Calculated properties

bare Ir(111), C atom (in C2H6N; bonded to 3 H and N; one of 2 alike) of the adsorbed product of the step Hf(NMe2)4 → Hf(NMe2)3* + NMe2*, coverage 0.98 per nm²; PBEsol ΔSCF on r2SCAN+rVV10 geometries (remark: not checked against measurements; the product may have lower forms); C 1s core-level shift (CLS) referenced to C with 3 H and one N as neighbors in the free Hf(NMe2)4 molecule, with the adsorbate-free substrate's work function added -0.25 eV
α-cristobalite SiO2(101) with 4.9 single silanols per nm², C atom (in C11H13Hf; bonded to H, 2 C and Hf; one of 10 alike) of the adsorbed product of the step O-H* + HfCp2Me2 → O-Hf(C5H5)2Me* + CH4, coverage 0.61 per nm²; PBEsol ΔSCF on r2SCAN+rVV10 geometries (remark: not checked against measurements; the product may have lower forms); core-level C 1s binding-energy shift (relative to C bonded to H, 2 C and Hf in gaseous HfCp2Me2) -0.02 eV
bare TiN(100) surface, C atom (bonded to 3 H and S) of intact adsorbed MeSO3H, coverage 0.86 × 10¹⁴ cm⁻²; PBEsol ΔSCF on r2SCAN+rVV10 geometries (remark: not checked against measurements; at best metastable, as a reacted form is lower); core-level C 1s binding-energy shift (relative to C bonded to 3 H and S in gaseous MeSO3H, after adding the adsorbate-free surface's work function) -1.93 eV
hydroxylated monoclinic HfO2(-111), with 2.3 terminal OH and 2.3 bridging OH per nm², C atom (bonded to O and 2 C, and to O of the surface) of intact adsorbed acetylacetone (enol), coverage 0.76 per nm²; HSE06 ΔSCF on r2SCAN+rVV10 geometries (remark: not checked against measurements; at best metastable, as a reacted form is lower; a bond of the surface opens); C 1s core-level binding energy shift ΔEB referenced to C bonded to O and 2 C in the free Hacac molecule (1.31, 1.38 and 1.49 Å from its heavy neighbors) -0.05 eV
bare Pnma-NiSi(010) (shortest cell edge along b), C atom (in C4H10Al; bonded to 3 H and C; one of 2 alike) of reacted AlEt3 (split into C4H10Al (on Ni) and C2H5 (on Si)), coverage 0.89 × 10¹⁴ cm⁻²; RPBE ΔSCF on r2SCAN+rVV10 geometries (remark: not checked against measurements; the thin slab distorts; the surface is metastable, as it has a lower form; other products may be lower); core-level C 1s binding-energy shift (relative to C bonded to 3 H and C in gaseous AlEt3, after adding the adsorbate-free surface's work function) -1.22 eV
bare GaAs(110) surface, C atom (bonded to 3 H and C) of intact adsorbed EtSH, coverage 0.74 × 10¹⁴ cm⁻²; r2SCAN ΔSCF on r2SCAN+rVV10 geometries (remark: not checked against measurements); C 1s core-level shift vs. C bonded to 3 H and C in gaseous EtSH -0.54 eV; initial-state part of the C 1s shift (relative to C bonded to 3 H and C in gaseous EtSH) 0.93 eV; final-state (screening) part of the C 1s shift (relative to C bonded to 3 H and C in gaseous EtSH) -1.47 eV
bare CoSi2(111), ending in a Si-Co-Si trilayer, C atom (in C2H5; bonded to 2 H and C, and to Si of the surface) of reacted ZnEt2 (split into C2H5Zn (on Co and Si) and C2H5 (on Si)), coverage 0.91 per nm²; RPBE ΔSCF on r2SCAN+rVV10 geometries (remark: not checked against measurements; other products may be lower); core-level C 1s binding-energy shift (relative to C bonded to 2 H, C and Zn in gaseous ZnEt2, after adding the adsorbate-free surface's work function) -1.02 eV
hydroxylated α-Al2O3(0001), with 15.3 bridging OH per nm², C atom (in C2H6Al; bonded to 3 H and Al; one of 2 alike) of the adsorbed product of the step O-H* + AlMe3 → O-AlMe2* + CH4, coverage 0.73 per nm²; HSE06 ΔSCF on r2SCAN+rVV10 geometries (remark: not checked against measurements; the product may have lower forms); C 1s core-level shift with respect to C bound to 3 H and Al in gaseous TMA -2.51 eV
bare Ru(0001), C atom (bonded to 3 F and C; C-F 1.35 Å, C-C 1.52 Å) of intact adsorbed hexafluoroacetylacetone (enol), coverage 0.99 per nm²; RPBE ΔSCF on r2SCAN+rVV10 geometries (remark: not checked against measurements); core-level C 1s binding-energy shift (relative to C bonded to 3 F and C in gaseous Hhfac, 1.32, 1.34, 1.35 and 1.54 Å from its heavy neighbours, after adding the adsorbate-free surface's work function) -2.59 eV
Si(100)-(2×1), with one H on each dimer atom, C atom (in C5H3F6O2; bonded to 2 C and O) of reacted hexafluoroacetylacetone (enol) (turned into C5H3F6O2 (with H from the slab, on Si)), coverage 0.85 per nm²; HSE06 ΔSCF on r2SCAN+rVV10 geometries (remark: not checked against measurements; other products may be lower); relative C 1s binding energy (zero at C bonded to O and 2 C in Hhfac vapour, 1.31, 1.36 and 1.52 Å from the neighbouring heavy atoms) -2.76 eV
bare NiAl(110) surface, C atom (bonded to 2 O and C, and to Ni of the surface) of intact adsorbed CF3COOH, coverage 1.08 × 10¹⁴ cm⁻²; r2SCAN ΔSCF on r2SCAN+rVV10 geometries (remark: not checked against measurements); work-function-corrected C 1s BE shift (adsorbate-free surface Φ added) relative to C bonded to 2 O and C in gas-phase CF3COOH -4.91 eV; initial-state part of the C 1s XPS chemical shift relative to carbon with 2 O and one C as bonded neighbors in CF3COOH vapor (work function of the surface before adsorption added) -0.94 eV; final-state contribution ΔE_final to the C 1s BE shift from C bonded to 2 O and C in gaseous CF3COOH (vacuum-referenced by adding the adsorbate-free surface's work function) -3.97 eV
bare Mo(110), C atom (bonded to 3 H and In; one of 2 alike) of intact adsorbed InMe3, coverage 0.89 per nm²; RPBE ΔSCF on r2SCAN+rVV10 geometries (remark: not checked against measurements; partly dissociated, with a bond stretched by over 18%; at best metastable, as a reacted form is lower); C 1s CLS (ref.: C bonded to 3 H and In in InMe3 gas, WF of adsorbate-free surface added) -1.86 eV
a-InGaZnO4 (6.9 OH/nm²), C atom (in C5H8InO3; bonded to O and 2 C; one of 2 alike) of the adsorbed product of the step O-In(acac)2* + H2O → O-In(OH)(acac)* + Hacac (earlier: In(acac)3 binds at O-H and loses acac as Hacac), coverage 0.86 × 10¹⁴ cm⁻²; HSE06 ΔSCF on r2SCAN+rVV10 geometries (remark: not checked against measurements; one small patch, and a learned potential made the glass; the surface is metastable, as it has a lower form; the product may have lower forms); core-level C 1s binding-energy shift (relative to C bonded to O and 2 C in gaseous In(acac)3) -0.43 eV
N-incorporated SiO2 on the polar surfaces of 4H-SiC, C atom (bonded to 3 Si at 1.81 to 1.85 Å; 1.6 Å from the defect's centre; 0.9 Å into the 4H-SiC from the interface at the C face (000-1) of 4H-SiC) at interstitial H (charge -1; 0.7 Å into the amorphous SiO2 from the interface at the C face (000-1) of 4H-SiC) in a stack; HSE06 ΔSCF (remark: atoms' shifts narrowly missed their lab check; one small model of the interface; the H stays a proton, with its electrons on the stack's own atoms); C 1s XPS chemical shift from the mean binding energy in the defect-free 4H-SiC interior -1.40 eV
bare RuAl(110) surface, C atom (bonded to 2 O and C, and to Ru of the surface) of intact adsorbed CF3COOH, coverage 1.00 × 10¹⁴ cm⁻²; r2SCAN ΔSCF on r2SCAN+rVV10 geometries (remark: not checked against measurements); work-function-corrected C 1s BE shift (adsorbate-free surface Φ added) relative to C bonded to 2 O and C in gas-phase CF3COOH -4.70 eV; initial-state part of the C 1s XPS chemical shift relative to carbon with 2 O and one C as bonded neighbors in CF3COOH vapor (work function of the surface before adsorption added) -0.58 eV; final-state contribution ΔE_final to the C 1s BE shift from C bonded to 2 O and C in gaseous CF3COOH (vacuum-referenced by adding the adsorbate-free surface's work function) -4.12 eV
hydroxylated bixbyite Y2O3(111), with 3.1 bridging OH per nm², C atom (in C6H6N; bonded to H and 2 C, and to Y of the surface; one of 2 alike) of the adsorbed product of the step OH* + aniline → NHPh* + H2O, coverage 0.52 per nm²; HSE06 ΔSCF on r2SCAN+rVV10 geometries (remark: not checked against measurements; the product may have lower forms); core-level C 1s binding-energy shift (relative to C bonded to H and 2 C in gaseous aniline, 1.39 and 1.40 Å from its heavy neighbours) -1.54 eV
bare GaN(10-10) surface, C atom (in CH3; bonded to 3 H, and to Ga of the surface) of reacted SiMe3Cl (split into C2H6ClSi (on Ga and N) and CH3 (on Ga)), coverage 1.01 × 10¹⁴ cm⁻²; PBEsol ΔSCF on r2SCAN+rVV10 geometries (remark: not checked against measurements; other products may be lower); C 1s CLS (ref.: C bonded to 3 H and 1 Si in gas-phase TMSCl) -1.62 eV
bare Cu(111), C atom (bonded to 2 H, O and C) of intact adsorbed BuOH, coverage 1.14 per nm²; RPBE ΔSCF on r2SCAN+rVV10 geometries (remark: not checked against measurements); core-level C 1s binding-energy shift (relative to C bonded to 2 H, O and C in gaseous BuOH, after adding the adsorbate-free surface's work function) -0.93 eV
4H-CSi, interstitial H complexed with a vacant C site (H(i)–Va(C)), 4H polytype, charge -1, on the C site with 4 Si at 1.89 Å, atom: C with 4 Si at 1.85 to 1.90 Å, 2.6 Å from the defect; r2SCAN ΔSCF (remark: such values missed their lab check); carbon 1s core-electron binding energy minus its value at the same site in the defect-free lattice -0.55 eV; C 1s BE shift referenced to the mean over C sites in the pristine host -0.53 eV; initial-state term of ΔEB(C 1s) (defective minus perfect crystal, same site) -0.49 eV; screening contribution to the C 1s binding-energy shift with respect to the corresponding site in the pristine crystal -0.06 eV
clean C54-TiSi2(001), C atom (bonded to H and 2 C) of intact adsorbed pyrrole, coverage 0.64 × 10¹⁴ cm⁻²; PBEsol ΔSCF on r2SCAN+rVV10 geometries (remark: not checked against measurements; the thin slab distorts; the surface is metastable, as it has a lower form); core-level C 1s binding-energy shift (relative to C bonded to H and 2 C in gaseous pyrrole, after adding the adsorbate-free surface's work function) -1.54 eV
bare W(110), C atom (bonded to 3 H and C; one of 2 alike) of intact adsorbed 3-hexyne, coverage 0.88 per nm²; r2SCAN ΔSCF on r2SCAN+rVV10 geometries (remark: not checked against measurements); core-level C 1s binding-energy shift (relative to C bonded to 3 H and C in gaseous hexyne, after adding the adsorbate-free surface's work function) -0.86 eV; initial-state part of the C 1s shift (relative to C bonded to 3 H and C in gaseous hexyne, after adding the adsorbate-free surface's work function) 1.12 eV; final-state (screening) part of the C 1s shift (relative to C bonded to 3 H and C in gaseous hexyne, after adding the adsorbate-free surface's work function) -1.98 eV
(0001)-oriented wurtzite-phase ZnO, surface-hydroxylated to 5.6 bridging OH groups/nm², C atom (in CH4InO; bonded to 3 H and In) of the adsorbed product of the step O-InMe2* + H2O → O-InMe(OH)* + CH4 (earlier: InMe3 binds at O-H and loses Me as CH4), coverage 0.92 × 10¹⁴ cm⁻²; HSE06 ΔSCF on r2SCAN+rVV10 geometries (remark: not checked against measurements; the slab has an unscreened polarization field; the product may have lower forms); C 1s XPS chemical shift vs. gas-phase In(CH3)3 (C bonded to 3 H and In) -1.61 eV
bare β-Si3N4(0001), C atom (in CH3; bonded to 3 H, and to Si of the surface; one of 3 alike) of reacted InMe3 (split into In (on N) and 3 × CH3 (on Si)), coverage 0.67 per nm²; HSE06 ΔSCF on r2SCAN+rVV10 geometries (remark: not checked against measurements; the surface is metastable, as it has a lower form; other products may be lower); C 1s XPS chemical shift vs. gas-phase In(CH3)3 (C bonded to 3 H and In) 0.13 eV
bare AlN(10-10) surface, C atom (bonded to 3 H and Si; C-Si 1.87 Å) of intact adsorbed SiMe2(NMe2)2, coverage 1.08 × 10¹⁴ cm⁻²; r2SCAN ΔSCF on r2SCAN+rVV10 geometries (remark: not checked against measurements; at best metastable, as a reacted form is lower); C 1s core-electron binding energy shift (ΔCEBE) from C with 3 H and one Si as bonded neighbors in an isolated Me2Si(NMe2)2 molecule 1.23 eV; initial-state shift ΔE_init(C 1s) relative to C bonded to 3 H and Si in a free SiMe2(NMe2)2 molecule 2.21 eV; final-state contribution to the C 1s binding-energy shift relative to C bonded to 3 H and Si in gas-phase SiMe2(NMe2)2 -0.98 eV